DFT results

r²SCAN-D4/SMD//B3LYP-D4 run on aqueous-phase conversion of CH3COOH and Hf(OH)3(OHf(OH)3) to Hf(OH)3(OC(O)(CH3)) and Hf(OH)4, undissociated molecules at 1 mol/L in pure water, no explicit solvent (remark: checked against only a few measurements) finished: Gibbs energy of reaction at 25 °C = 8.1 kJ/mol